Computed values

r²SCAN+rVV10 with HSE06 band edges predicts that Fm-3m TiN(100) on P4/nmm AcOBr(001) (remark: this method failed a lab check: a barrier's change between two metals on one substrate) has an electron injection barrier of 0.417 eV and a hole injection barrier of 4.77 eV. r²SCAN+rVV10 with HSE06 band edges gives monoclinic LuNbO4(110) with a hexagonal WB2(0001) overlayer (remark: this method failed a lab check: a barrier's change between two metals on one substrate) an electron injection barrier of 1.21 eV and a hole injection barrier of 3.99 eV. r²SCAN+rVV10 with HSE06 band edges predicts that tetragonal ZrO2(001) deposited on rhombohedral GeSb2Te4(0001), coincidence cell 2 has a valence-band edge of ZrO2 above that of GeSb2Te4 of -4.15 eV and a conduction-band edge of ZrO2 above that of GeSb2Te4 of 1.32 eV. r²SCAN+rVV10 predicts that hexagonal WS2(0001) on rhombohedral Bi2GeTe4(0001) has an ideal work of separation of 0.258 J/m^2, a minimum atom–atom distance between film and substrate of 3.48 angstrom and a dipole potential step across the interface of 0.0505 eV. r²SCAN+rVV10 with HSE06 band edges predicts that tetragonal ZnCN2(100) with a tetragonal MnAl(101) overlayer (remark: this method failed a lab check: a barrier's change between two metals on one substrate) has an electron injection barrier of 2.10 eV and a hole injection barrier of 2.82 eV. r²SCAN+rVV10 with HSE06 band edges predicts that orthorhombic NaAlF4(010) deposited on trigonal SiO2(10-10) has a valence-band edge of NaAlF4 above that of SiO2 of -1.81 eV and a conduction-band edge of NaAlF4 above that of SiO2 of -0.379 eV. r²SCAN+rVV10 predicts that cubic Al(100) on hexagonal SrTa4O11(10-12) has a minimum atom–atom distance between film and substrate of 1.79 angstrom. r²SCAN+rVV10 predicts that monoclinic NbSb2(001) on SiC(111)B (F-43m), coincidence cell 2 has a minimum atom–atom distance between film and substrate of 2.16 angstrom and a dipole potential step across the interface of -2.23 eV.